Simulation summary

Task: estimate the HSE06 on r2SCAN geometries result for a Zn atom (neighbours O at 1.94, 1.95, 1.95 and 2.26 Å; nearest metal Zn at 3.15 Å; 2.22 Å from the defect) at an O vacancy (charge +2; the missing O was bonded to 2 Ga and 1 Zn; nearest metals Ga at 2.1 Å, Zn at 2.2 Å, Ga at 2.6 Å, Zn at 3.0 Å and In at 3.2 Å) in amorphous InGaZnO4 (a-InGaZnO4) (remark: such values missed their lab check; a learned potential made the glass).
Answer: C_Q(⁶⁷Zn) 28.0 MHz and η (EFG) 0.05

Q: What does HSE06 on r2SCAN geometries give for a Zn atom (bonded to 4 O; to 5 O without the defect; 2.10 Å from the defect) at an O vacancy (charge 0; the missing O was bonded to 2 In and 2 Zn; nearest metals Zn at 2.1 Å, In at 2.3 Å, Zn at 2.3 Å, In at 2.5 Å and Zn at 2.9 Å) in amorphous 5:1:6 indium-gallium-zinc oxide (remark: such values missed their lab check; a learned potential made the glass; it may ionize in a larger cell)?
A: The C_Q(⁶⁷Zn) is 24.5 MHz.